Simulation summary

compound  space group  functional  result  experiment
MnCuO3  P-1  DFT-HSE06  largest atomic moment 2.56 μB; magnetisation 0.48 T; lead of parallel spins over the best other order 6 meV per magnetic atom  -
NaK2IF2  P4/mmm  diffusion Monte Carlo on cohesion (with LDA's fixed nodes)  cohesive energy by diffusion Monte Carlo 3.52 eV per atom  -
AlFeSr2O5  Ima2  r2SCAN+U  net moment 0.00 μB/atom  -
Ba2BeB6O12  R3m  DFT-r2SCAN  net moment 0.00 μB/atom  -
AuGd  Cmcm  DFT-r2SCAN  density 12.02 g/cm³; energy above competing phases -82 meV/atom; cohesive energy 4.61 eV/atom; states at Fermi level 0.62 per eV per atom  -
Ba2FeSbO6  Cmmm  r2SCAN+U  calculated band gap 2.09 eV  -
RhEu2H5  I4mm  DFT-r2SCAN  volume 12.9 Å³/atom  -
ZnLi2SiSe4  I-4  DFT-HSE06  volume 23.0 Å³/atom  -
Re3OsN  P-3m1  DFT-r2SCAN  shear modulus 232 GPa; Young's modulus 586 GPa  -
AcCuSn  I41md  DFT-r2SCAN  bulk modulus 66 GPa  -
LuMnAl  P4122  DFT-r2SCAN  calculated band gap 0.00 eV  -
CsNaMnI4  I222  a learned potential, on a structure that the potential relaxed and DFT didn't  volume by a learned potential, on a structure that it relaxed and DFT didn't 44.23 Å³ per atom; formation energy by a learned potential, on a structure that it relaxed and DFT didn't -1.292 eV per atom; energy above rivals by a learned potential, on a structure that it relaxed and DFT didn't 48 meV per atom  -
V2Tl8O9  R-3m  DFT-HSE06  calculated least direct gap 2.26 eV  -
VCsF3  R-3m  r2SCAN+U  density 4.78 g/cm³; energy above competing phases -16 meV/atom  -
RhAs2  P21/c  mBJ  calculated band gap in mBJ 0.41 eV  optical gap = 1.15 eV (300 K, direct)
MnTiP  P-62m  DFT-r2SCAN  net moment 0.19 μB/atom  -
OsHfSi  P-62m  DFT (LDA)  volume 15.1 Å³/atom  -
GaBeBS4  I222  HSEsol  energy of formation -0.63 eV/atom  -
SnNaN  P63mc  DFT-r2SCAN  net moment 0.00 μB/atom  -
FeCoAl2  I4/mmm  DFT-r2SCAN  largest atomic moment 1.96 μB; magnetisation 0.00 T; size of the spin polarisation at Fermi level 0.0 %  -
BeHgF4  Fddd  r2SCAN+rVV10  bulk modulus 70 GPa  -
Co2LiO4  P2/c  r2SCAN+U  largest atomic moment 1.02 μB; magnetisation 0.00 T; lead of parallel spins over the best other order -16 meV per magnetic atom  -
NbBiRa2O6  Cm  DFT-HSE06  energy of formation -2.42 eV/atom  -
AuK2CsO  I4/mcm  r2SCAN+rVV10  density 4.59 g/cm³; cohesive energy 2.64 eV/atom  -